trigonal Ta4IrRuAl6 [#164]
functional: BEEF-vdW
remark: doubtful: it includes the strain energy of another functional's geometry
enthalpy of mixing ΔH_mix from the P63/mmc end members Ta2RuAl3 and Ta2IrAl3: -0.190 meV per atom